Q: What does AM05 give for HfLi2Au2Hg (space group #8) (remark: doubtful: the cell and its end members may not have kept one structure)?
A: The mixing energy relative to HfAu4Hg and HfLi4Hg in the C2/m structure is -212.0 meV per atom.

Q: What does MACE-MPA-0 (machine-learned potential) give for HfLi3AuHg (space group P3m1) (remark: doubtful: the cell and its end members may not have kept one structure)?
A: The mixing energy relative to HfAu4Hg and HfLi4Hg in the C2/m structure is -241.9 meV per atom.